{"compound": "CrB-type scandium monosilicide", "system": "uniaxial [010] strain of -2%", "method": "CHGNet 0.3.0 (machine-learned potential)", "average volume per atom [A^3/atom]": 18.2}
{"compound": "InAl3PSb3", "space_group": "Pmm2", "method": "HSE06", "heat of formation [eV/atom]": -0.31}
{"compound": "LaAgSn", "space_group": "F-43m", "method": "PET-OMAD-S (machine-learned potential)", "remark": "without LO-TO splitting", "ω_max(Γ) [cm^-1]": 134}
{"compound": "Ti2GaP", "space_group": "R-3m", "method": "r2SCAN", "heat of formation [eV/atom]": -0.81}
{"compound": "V6NbMo", "space_group": "Amm2", "method": "rSCAN", "density of states within about 0.2 eV of the Fermi energy [states/eV per atom]": 1.497}
{"compound": "Zr2InAl", "space_group": "P4/mmm", "system": "+1% biaxial strain in the (100) plane, other dimensions held", "method": "r2SCAN", "lowest zone-center optical phonon frequency (negative if imaginary) [cm^-1]": 97.42}
{"compound": "Ca3Tl3SeS2Cl3", "space_group": "Cm", "system": "uniaxial [100] strain of -1%", "method": "r2SCAN", "theoretical minimum direct band gap [eV]": 3.134}
{"compound": "ZrCrAu8", "space_group": "P4/m", "method": "PBEsol+SOC", "net spin moment [Bohr magnetons per atom]": 0.34}
{"compound": "GaAl2P2Sb", "space_group": "Imm2", "method": "rSCAN", "theoretical minimum direct band gap [eV]": 1.062}
{"compound": "dizirconium carbide", "space_group": "P-3m1", "method": "r2SCAN", "(ρλ)_c [10⁻¹⁶ Ω m²]": 36.95}
{"compound": "KLiPdCl6", "space_group": "P312", "system": "-2.4% (11-20) biaxial strain, out-of-plane dimension fixed", "method": "mBEEF", "theoretical minimum direct band gap [eV]": 1.954}
{"compound": "YFe2Zn", "space_group": "R3m", "method": "PBEsol", "density of states within about 0.2 eV of the Fermi energy [states/eV per atom]": 0.750, "mean magnitude of the group velocity on the Fermi surface [10⁵ m/s]": 2.297, "spin polarisation near the Fermi level [%]": -7.90, "VRH shear modulus G [GPa]": 49.02, "VRH Young's modulus [GPa]": 127.1, "elastic stiffness coefficient c11 [GPa]": 213.5}
{"compound": "CdZn5Se3Te3", "space_group": "P3m1", "method": "PBEsol", "VRH shear modulus G [GPa]": 21.67, "VRH Young's modulus [GPa]": 57.22, "elastic stiffness coefficient c11 [GPa]": 81.54, "elastic stiffness coefficient c12 [GPa]": 39.89, "elastic stiffness coefficient c13 [GPa]": 32.67, "elastic stiffness coefficient c33 [GPa]": 105.8}
{"compound": "beta-vanadia", "system": "+1.2% (001) biaxial strain", "method": "LDA", "theoretical energy gap [eV]": 1.32, "measured": "unstrained V2O5 (orthorhombic, Pmmn): optical gap 2.2 eV (single crystal, optical absorption edge)"}
{"compound": "TaW2Nb", "space_group": "C2/m", "system": "on the lattice of TaW2Mo", "method": "PBEsol", "room-temperature resistivity [μΩ-cm]": 4.6}
{"compound": "MgZn4S3Se2", "space_group": "R3m", "method": "PBEsol+D3(BJ)", "theoretical minimum direct band gap [eV]": 1.728}